Calculated properties

* WS2, sheet, two layers, turned 180°, S over S: PBE+D3(BJ) binding energy per unit area between the two layers 0.366 J m⁻²
* ordered In0.25Ga0.25Al0.5As0.75Sb0.25 in P1, no. 1, periodic 1/1 multilayer: GGA-PBEsol D_calc 4.758 g/cm³, avg. NN distance rNN 2.503 Å, a-axis length 5.891 Å, b lattice parameter 5.891 Å, c 7.189 Å, avg. distance from Ga to its 4 NNs 2.518 Å